First-principles data

Formula; Space group; System; Functional; Result
Mn2ZnSe4; Fd-3m, #227; -; r2SCAN; "R(450 nm) 26 %; R(550 nm) 21 %; R(633 nm) 25 %; R(650 nm) 24 %"
Mn2Nb9Ge8; Pnma, #62; -; r2SCAN; calculated energy gap 0.0 eV
AgPdLaSr; Amm2, #38; -; r2SCAN; "magnitude of C_Q(La) 25.4 MHz; highest pure quadrupole resonance frequency of lanthanum 5.32 MHz; principal EFG component V_zz at the Pd site 7.28 ×10²¹ V/m²; electric field gradient asymmetry η at the palladium nucleus 0.86; magnitude of C_Q(Pd) 116 MHz; highest pure quadrupole resonance frequency of palladium 31.4 MHz"
InAu2Ni2; P4/mbm, #127; -; r2SCAN; density of states at the Fermi energy 0.46 per eV per atom
ZrMgSc; P4/nmm, #129; -; r2SCAN; bulk resistivity times mean free path along the axis where the product is largest 57.6 ×10⁻¹⁶ Ω m²
Ti2Ga; P63/mmc; -; r2SCAN; bulk modulus B_0 119 GPa
Bi2LaSrS6; P21/c, #14; -; r2SCAN+rVV10; "electron effective mass at 6° from the normal to the bc plane 0.19 m0; electron m* at 6° relative to the c axis 1.7 m0; electron effective mass along b 18 m0"
SnGa2Ca6; Immm, #71; -; r2SCAN; "shortest Ga–Ga bond length 2.53 Å; minimum calcium–gallium bond distance d_min 3.05 Å; minimum calcium–tin bond distance d_min 3.31 Å"
Zn2KRb2F7; I4/mmm, #139; -; HSE06; calculated energy gap 6.6 eV
Mg2K2RbF7; I4/mmm, #139; -; r2SCAN; "principal EFG component V_zz at the Rb site 0.47 ×10²¹ V/m²; electric field gradient asymmetry η at the rubidium nucleus 0.00; magnitude of C_Q(Rb) 1.53 MHz; highest pure quadrupole resonance frequency of rubidium 0.764 MHz; principal EFG component V_zz at the K site -0.86 ×10²¹ V/m²; electric field gradient asymmetry η at the potassium nucleus 0.00"
Sc2HfIr3; Cmmm; 193Ir Mössbauer spectrum; r2SCAN; average isomer shift relative to Ir metal 1.18 mm/s
SnSrTl2Cl6; R3, #146; -; r2SCAN+rVV10; energy spacing of the two uppermost valence bands 0.66 eV